ordered SnS0.5Se1.5 (P-3m1), (0001) in-plane biaxial strain of +1%, no out-of-plane cell relaxation; HSE06@PBE; calculated bandgap: 1.34 eV
ordered Si0.5Ge0.5 (I-4m2), +3% uniaxial deformation along [110]; GW (G0W0@PBE); calculated bandgap: 0.73 eV; vs experiment: Si0.5Ge0.5 (alloy, amorphous): optical gap = 1.45 eV (film, hydrogenated a-Si,Ge:H, about 50 at.% Ge, glow discharge, Tauc plot)